Calculated properties

CaPb2Br5Cl (Cm) by DFT-LDA (remark: doubtful: it includes the strain energy of another functional's geometry) => mixing energy relative to CaPb2Br6 and CaPb2Cl6 in the C2/m structure -3.488 meV atom⁻¹